First-principles data

At the DFT-r2SCAN level, Ba3Rh3In (Cmcm) shows a Re(ε) at 633 nm of 2.1 and an imaginary part of the dielectric function at 633 nm of 18.

According to DFT-r2SCAN, BaCu2 (P6/mmm) has an imaginary part of the dielectric constant due to interband transitions at 0.5 eV of 27, an imaginary part of the dielectric constant due to interband transitions at 0.75 eV of 28, an imaginary part of the dielectric constant due to interband transitions at 1 eV of 23, an imaginary part of the dielectric constant due to interband transitions at 1.25 eV of 21, an imaginary part of the dielectric constant due to interband transitions at 1.5 eV of 19 and an imaginary part of the dielectric constant due to interband transitions at 2 eV of 12.

According to DFT-r2SCAN, ZrTi2N4 (Cmcm) has an average Bader volume per Zr atom of 10.4 Å3, an average Bader volume per Ti atom of 7.2 Å3 and an average Bader volume per N atom of 12.0 Å3.

According to DFT-r2SCAN, Sr3LaZnRuO8 (Amm2) has a hole effective mass along b of 2.1 m₀, a c-axis hole mass m_h,c of 2.5 m₀ and a hole effective mass along [100] of 5.9 m₀.

At the DFT-r2SCAN level, YSc2InC (P4/mmm) shows a λ at the reflectance dip of 400 nm and a reflectance at the dip of 43 %.

At the DFT-r2SCAN level, the 119Sn Mössbauer spectrum of orthorhombic Cu4SnS4 shows a Sn isomer shift δ (vs. CaSnO3 or SnO2) of 1.85 mm/s, a Mössbauer quadrupole splitting of tin of 0.14 mm/s, an electric field gradient (EFG) V_zz at tin nuclei of -1.71 ×10²¹ V/m² and an asymmetry parameter of the electric field gradient at Sn of 0.23.

At the DFT-r2SCAN level, TaNb4Sb4 (I4/m) shows an imaginary part of the dielectric constant due to interband transitions at 3 eV of 16 and an imaginary part of the dielectric constant due to interband transitions at 5 eV of 12.

At the DFT-r2SCAN level, ScCoIr (Imma) shows a mean atoms-in-molecules (AIM) charge on Sc of 1.60 e, a mean atoms-in-molecules (AIM) charge on Co of -0.12 e and a mean atoms-in-molecules (AIM) charge on Ir of -1.48 e.

According to DFT-r2SCAN, Nb3Cr3N (Fd-3m) has a magnetic moment per atom of 0.10 μB per atom.

According to DFT-r2SCAN, θ-CuGa2 (P4/mmm) has an optical absorption per unit volume of a small spherical particle in water between 400 and 700 nm of 8.5 μm²/μm³ and an optical absorption per unit volume of a small spherical particle in water between 700 and 1350 nm of 3.8 μm²/μm³.

At the GW (G0W0 from r2SCAN) level, Mg2CdZnS4 (I-42m) shows a theoretical minimum direct energy gap of 4.07 eV, a VBM quasiparticle weight Z of 0.78, a quasiparticle residue at the bottom of the conduction band of 0.82, a theoretical band gap with SOC of 4.04 eV and a theoretical minimum direct band gap with spin-orbit coupling of 4.04 eV.

According to r2SCAN+rVV10, Rb7Th2P6Se21 (P-1) has an E_form of -0.97 eV atom⁻¹.

According to DFT-r2SCAN, BaAlB4O8(OH)·H2O (C2/c) has a ΔE_hull of 3 meV per atom, a cohesive energy E_c of 5.93 eV atom⁻¹ and a density of 3.04 g cm⁻³.

According to DFT-r2SCAN, LuPd2Ge (Pnma) has a DOS(E_F) of 0.28 per eV per atom.

At the DFT-HSE06 level, Tl2TeCl6 (Fm-3m) shows a theoretical minimum direct energy gap of 3.36 eV, a theoretical band gap with SOC of 2.99 eV and a theoretical minimum direct band gap with spin-orbit coupling of 3.25 eV.

At the DFT-r2SCAN level, Ta3ReRu (P4/mmm) shows a magnitude of C_Q(Ru) of 45.7 MHz and a Ru NQR frequency ν_NQR (highest line) of 13.7 MHz.